Calculated properties

Compound	Space group	Theory	Remark	Mg3La2Ag–Mg3La2Cu mixing energy (Pmm2 endmembers as reference) [meV atom⁻¹]
AgCuLa4Mg6	Fmm2, #42	rSCAN	doubtful: it includes the strain energy of another functional's geometry	1.985